First-principles data

## As$_{2}$LaZn, (100) film, thickness: approx. 8 Å, indexing: ordered cell, substitution: Mg for outermost Zn
mBEEF results
theoretical bandgap: 0.00 eV

## Ni2Cu13 (P-1), (010) surface, 10.7 Å film
HSE06 results
theoretical bandgap: 0.00 eV

## Ti$_{2}$ZnZr$_{3}$, (110) film, roughly 9 Å in thickness, outermost Ti sites occupied by Hf
PBEsol results
theoretical bandgap: 0.00 eV

## NiRu$_{2}$V (P4/mmm, #123)
r2SCAN results
theoretical bandgap: 0.00 eV

## P$_{4}$Ti (Cmmm, #65)
r2SCAN results
theoretical bandgap: 0.00 eV

## Ti2RhS4 (C2/m)
LDA results
theoretical bandgap: 0.00 eV

## Nb$_{4}$RuTa$_{5}$ (P4/mmm, #123)
HSE06 results
theoretical bandgap: 0.00 eV

## InNb$_{5}$ (P4/mmm, #123), (110) facet, d$_{slab}$ = 4.8 Å
HSE06 results
theoretical bandgap: 0.00 eV

## Na$_{2}$O$_{4}$RbSb (I-42m, #121), (100) facet, d$_{slab}$ = 14.9 Å
r2SCAN results
theoretical bandgap: 2.97 eV

## Al$_{3}$Nb$_{3}$Pd$_{2}$ (P-62m, #189)
mBEEF results
theoretical bandgap: 0.00 eV

## TaNiAl2 (P4/mmm), (110) surface, 6.0 Å film
HSE06 results
theoretical bandgap: 0.00 eV

## Co$_{3}$Sc$_{2}$Sn$_{2}$ (Cm, #8)
HSE06 results
theoretical bandgap: 0.00 eV